At the rev-vdW-DF2 level, the reaction SiHCH3* → SiCH3* + H* on Si-terminated MnP-type RhSi(011) (axes b < a < c) (remark: this method missed its lab check) shows a transition-state energy relative to the adsorbed reactant of 0.35 eV.
At the RPBE//rev-vdW-DF2 level, the HCHO* → HCO* + H* step on the Si-terminated IrSi(011) slab (axes b < a < c) shows a transition-state energy relative to the adsorbed reactant of 0.71 eV and an Ea,app (from the gas-phase reactant) of -0.47 eV.